Al3 Zn13 (Amm2)
functional: r2SCAN
plasma energy ħω_p: 8.18 eV
v_F,rms: 12.1 ×10⁵ m/s
product of resistivity and mean free path: 9.56 ×10⁻¹⁶ Ω m²
smallest intraband plasma frequency: 6.67 eV
Drude plasma energy (maximum over directions): 9.74 eV
resistivity–mean free path product along the best axis: 7.41 ×10⁻¹⁶ Ω m²

Cu2 Mn2 Pd2 Pt1 (C2/m)
functional: r2SCAN
plasma energy ħω_p: 3.91 eV
v_F,rms: 4.39 ×10⁵ m/s
product of resistivity and mean free path: 15.6 ×10⁻¹⁶ Ω m²
smallest intraband plasma frequency: 2.90 eV
Drude plasma energy (maximum over directions): 4.93 eV
resistivity–mean free path product along the best axis: 10.6 ×10⁻¹⁶ Ω m²

Ac2TlIn (Fm-3m)
functional: r2SCAN
plasma energy ħω_p: 3.91 eV
v_F,rms: 5.44 ×10⁵ m/s
product of resistivity and mean free path: 19.7 ×10⁻¹⁶ Ω m²

Au1 Ge1 Te2 (Pmm2)
functional: r2SCAN+rVV10
plasma energy ħω_p: 6.10 eV
v_F,rms: 10.4 ×10⁵ m/s
product of resistivity and mean free path: 14.2 ×10⁻¹⁶ Ω m²
smallest intraband plasma frequency: 5.78 eV
Drude plasma energy (maximum over directions): 6.62 eV
resistivity–mean free path product along the best axis: 12.1 ×10⁻¹⁶ Ω m²

ScTi2Ga4 (I4/mmm)
functional: r2SCAN
plasma energy ħω_p: 2.88 eV
v_F,rms: 3.27 ×10⁵ m/s
product of resistivity and mean free path: 20.6 ×10⁻¹⁶ Ω m²
smallest intraband plasma frequency: 2.83 eV
Drude plasma energy (maximum over directions): 2.96 eV
resistivity–mean free path product along the best axis: 20.6 ×10⁻¹⁶ Ω m²

Mg4 Pd3 Rh1 (R-3m)
functional: r2SCAN
plasma energy ħω_p: 5.31 eV
v_F,rms: 8.57 ×10⁵ m/s
product of resistivity and mean free path: 17.2 ×10⁻¹⁶ Ω m²
smallest intraband plasma frequency: 5.28 eV
Drude plasma energy (maximum over directions): 5.35 eV
resistivity–mean free path product along the best axis: 17.1 ×10⁻¹⁶ Ω m²

Hf3 Sc1 Si4 (Pm)
functional: r2SCAN
plasma energy ħω_p: 3.07 eV
v_F,rms: 3.85 ×10⁵ m/s
product of resistivity and mean free path: 21.8 ×10⁻¹⁶ Ω m²
smallest intraband plasma frequency: 2.72 eV
Drude plasma energy (maximum over directions): 3.27 eV
resistivity–mean free path product along the best axis: 18.8 ×10⁻¹⁶ Ω m²

YAgTe2 (Amm2)
functional: r2SCAN+rVV10
plasma energy ħω_p: 2.72 eV
v_F,rms: 6.68 ×10⁵ m/s
product of resistivity and mean free path: 47.2 ×10⁻¹⁶ Ω m²
smallest intraband plasma frequency: 0.43 eV
Drude plasma energy (maximum over directions): 3.33 eV
resistivity–mean free path product along the best axis: 31.0 ×10⁻¹⁶ Ω m²

Pd1 S10 Ti5 (P-1)
functional: r2SCAN
plasma energy ħω_p: 1.32 eV
v_F,rms: 2.75 ×10⁵ m/s
product of resistivity and mean free path: 81.7 ×10⁻¹⁶ Ω m²
smallest intraband plasma frequency: 1.17 eV
Drude plasma energy (maximum over directions): 1.46 eV
resistivity–mean free path product along the best axis: 69.1 ×10⁻¹⁶ Ω m²

CaAg2Au2 (I4/mmm)
functional: r2SCAN
plasma energy ħω_p: 5.82 eV
v_F,rms: 9.10 ×10⁵ m/s
product of resistivity and mean free path: 14.1 ×10⁻¹⁶ Ω m²
smallest intraband plasma frequency: 4.68 eV
Drude plasma energy (maximum over directions): 7.61 eV
resistivity–mean free path product along the best axis: 8.19 ×10⁻¹⁶ Ω m²

Au2 Ca1 Zn9 (I41/amd)
functional: r2SCAN
plasma energy ħω_p: 4.16 eV
v_F,rms: 5.93 ×10⁵ m/s
product of resistivity and mean free path: 18.9 ×10⁻¹⁶ Ω m²
smallest intraband plasma frequency: 3.50 eV
Drude plasma energy (maximum over directions): 4.46 eV
resistivity–mean free path product along the best axis: 16.9 ×10⁻¹⁶ Ω m²

Cu1 Ti3 (P4/mmm)
functional: r2SCAN
plasma energy ħω_p: 2.94 eV
v_F,rms: 2.82 ×10⁵ m/s
product of resistivity and mean free path: 17.7 ×10⁻¹⁶ Ω m²
smallest intraband plasma frequency: 2.71 eV
Drude plasma energy (maximum over directions): 3.05 eV
resistivity–mean free path product along the best axis: 15.8 ×10⁻¹⁶ Ω m²

Cm2AuP2O (C2/m)
functional: r2SCAN
plasma energy ħω_p: 0.46 eV
v_F,rms: 2.21 ×10⁵ m/s
product of resistivity and mean free path: 548 ×10⁻¹⁶ Ω m²
smallest intraband plasma frequency: 0.31 eV
Drude plasma energy (maximum over directions): 0.60 eV
resistivity–mean free path product along the best axis: 355 ×10⁻¹⁶ Ω m²

Fe2 Ni1 (P-3m1)
functional: r2SCAN
plasma energy ħω_p: 6.76 eV
v_F,rms: 4.58 ×10⁵ m/s
product of resistivity and mean free path: 6.83 ×10⁻¹⁶ Ω m²
smallest intraband plasma frequency: 6.23 eV
Drude plasma energy (maximum over directions): 7.01 eV
resistivity–mean free path product along the best axis: 6.02 ×10⁻¹⁶ Ω m²

Ba2Ca3Ag4 (P21/c)
functional: r2SCAN
plasma energy ħω_p: 2.19 eV
v_F,rms: 3.23 ×10⁵ m/s
product of resistivity and mean free path: 35.1 ×10⁻¹⁶ Ω m²
smallest intraband plasma frequency: 2.01 eV
Drude plasma energy (maximum over directions): 2.38 eV
resistivity–mean free path product along the best axis: 29.2 ×10⁻¹⁶ Ω m²

Al1 Fe2 Rh3 (Cmmm)
functional: r2SCAN
plasma energy ħω_p: 4.36 eV
v_F,rms: 4.03 ×10⁵ m/s
product of resistivity and mean free path: 14.3 ×10⁻¹⁶ Ω m²
smallest intraband plasma frequency: 3.76 eV
Drude plasma energy (maximum over directions): 4.81 eV
resistivity–mean free path product along the best axis: 10.9 ×10⁻¹⁶ Ω m²

Mo4 V4 W1 (I4/mmm)
functional: r2SCAN
plasma energy ħω_p: 6.67 eV
v_F,rms: 6.18 ×10⁵ m/s
product of resistivity and mean free path: 7.29 ×10⁻¹⁶ Ω m²
smallest intraband plasma frequency: 6.30 eV
Drude plasma energy (maximum over directions): 7.36 eV
resistivity–mean free path product along the best axis: 6.19 ×10⁻¹⁶ Ω m²

Hf1 Pt8 Rh2 (C2/m)
functional: r2SCAN
plasma energy ħω_p: 3.61 eV
v_F,rms: 2.74 ×10⁵ m/s
product of resistivity and mean free path: 11.9 ×10⁻¹⁶ Ω m²
smallest intraband plasma frequency: 3.25 eV
Drude plasma energy (maximum over directions): 4.02 eV
resistivity–mean free path product along the best axis: 9.71 ×10⁻¹⁶ Ω m²

Ca1 Zn8 (I4/mmm)
functional: r2SCAN
plasma energy ħω_p: 6.53 eV
v_F,rms: 9.98 ×10⁵ m/s
product of resistivity and mean free path: 12.2 ×10⁻¹⁶ Ω m²
smallest intraband plasma frequency: 5.96 eV
Drude plasma energy (maximum over directions): 7.54 eV
resistivity–mean free path product along the best axis: 9.89 ×10⁻¹⁶ Ω m²

Cu3 Fe1 Ni4 (I4/mmm)
functional: r2SCAN
plasma energy ħω_p: 5.51 eV
v_F,rms: 4.78 ×10⁵ m/s
product of resistivity and mean free path: 9.72 ×10⁻¹⁶ Ω m²
smallest intraband plasma frequency: 5.44 eV
Drude plasma energy (maximum over directions): 5.67 eV
resistivity–mean free path product along the best axis: 9.63 ×10⁻¹⁶ Ω m²

Zn3Ga3Al (R-3)
functional: r2SCAN
plasma energy ħω_p: 9.31 eV
v_F,rms: 12.9 ×10⁵ m/s
product of resistivity and mean free path: 7.76 ×10⁻¹⁶ Ω m²
smallest intraband plasma frequency: 8.56 eV
Drude plasma energy (maximum over directions): 9.66 eV
resistivity–mean free path product along the best axis: 7.35 ×10⁻¹⁶ Ω m²

Al1 Ni1 Th1 (P-62m)
functional: r2SCAN
plasma energy ħω_p: 2.67 eV
v_F,rms: 3.61 ×10⁵ m/s
product of resistivity and mean free path: 28.4 ×10⁻¹⁶ Ω m²
smallest intraband plasma frequency: 2.18 eV
Drude plasma energy (maximum over directions): 3.44 eV
resistivity–mean free path product along the best axis: 16.0 ×10⁻¹⁶ Ω m²

Al1 Ge1 Pr1 (I41md)
functional: r2SCAN
plasma energy ħω_p: 1.24 eV
v_F,rms: 5.10 ×10⁵ m/s
product of resistivity and mean free path: 177 ×10⁻¹⁶ Ω m²
smallest intraband plasma frequency: 0.97 eV
Drude plasma energy (maximum over directions): 1.35 eV
resistivity–mean free path product along the best axis: 155 ×10⁻¹⁶ Ω m²

Al1 Si1 Ta6 (Pm-3)
functional: r2SCAN
plasma energy ħω_p: 4.32 eV
v_F,rms: 3.09 ×10⁵ m/s
product of resistivity and mean free path: 8.64 ×10⁻¹⁶ Ω m²

Cu23 Lu6 (Fm-3m)
functional: r2SCAN
plasma energy ħω_p: 3.95 eV
v_F,rms: 3.97 ×10⁵ m/s
product of resistivity and mean free path: 13.6 ×10⁻¹⁶ Ω m²

BaPdPtBi2 (P21/m)
functional: r2SCAN+rVV10
plasma energy ħω_p: 3.84 eV
v_F,rms: 5.33 ×10⁵ m/s
product of resistivity and mean free path: 19.1 ×10⁻¹⁶ Ω m²
smallest intraband plasma frequency: 2.54 eV
Drude plasma energy (maximum over directions): 4.35 eV
resistivity–mean free path product along the best axis: 14.9 ×10⁻¹⁶ Ω m²

ZrMnGe (Pnma)
functional: r2SCAN
plasma energy ħω_p: 1.42 eV
v_F,rms: 2.31 ×10⁵ m/s
product of resistivity and mean free path: 58.0 ×10⁻¹⁶ Ω m²
smallest intraband plasma frequency: 1.11 eV
Drude plasma energy (maximum over directions): 1.69 eV
resistivity–mean free path product along the best axis: 43.1 ×10⁻¹⁶ Ω m²

MgHfPt6 (P4/mmm)
functional: r2SCAN
plasma energy ħω_p: 4.46 eV
v_F,rms: 4.19 ×10⁵ m/s
product of resistivity and mean free path: 11.7 ×10⁻¹⁶ Ω m²
smallest intraband plasma frequency: 3.97 eV
Drude plasma energy (maximum over directions): 4.69 eV
resistivity–mean free path product along the best axis: 10.8 ×10⁻¹⁶ Ω m²

Cd3 La2 Sn3 (Pmmm)
functional: r2SCAN
plasma energy ħω_p: 4.71 eV
v_F,rms: 6.85 ×10⁵ m/s
product of resistivity and mean free path: 16.4 ×10⁻¹⁶ Ω m²
smallest intraband plasma frequency: 4.64 eV
Drude plasma energy (maximum over directions): 4.84 eV
resistivity–mean free path product along the best axis: 16.3 ×10⁻¹⁶ Ω m²

In1 Zn1 Zr1 (Amm2)
functional: r2SCAN
plasma energy ħω_p: 3.89 eV
v_F,rms: 5.15 ×10⁵ m/s
product of resistivity and mean free path: 17.7 ×10⁻¹⁶ Ω m²
smallest intraband plasma frequency: 3.06 eV
Drude plasma energy (maximum over directions): 4.77 eV
resistivity–mean free path product along the best axis: 12.0 ×10⁻¹⁶ Ω m²

As2 Sc3 Te1 (P63/mmc)
functional: r2SCAN
plasma energy ħω_p: 2.89 eV
v_F,rms: 4.89 ×10⁵ m/s
product of resistivity and mean free path: 28.9 ×10⁻¹⁶ Ω m²
smallest intraband plasma frequency: 0.60 eV
Drude plasma energy (maximum over directions): 3.52 eV
resistivity–mean free path product along the best axis: 19.6 ×10⁻¹⁶ Ω m²

Fe5Co4Ge (C2/m)
functional: r2SCAN
plasma energy ħω_p: 4.83 eV
v_F,rms: 5.77 ×10⁵ m/s
product of resistivity and mean free path: 14.9 ×10⁻¹⁶ Ω m²
smallest intraband plasma frequency: 4.58 eV
Drude plasma energy (maximum over directions): 5.01 eV
resistivity–mean free path product along the best axis: 13.5 ×10⁻¹⁶ Ω m²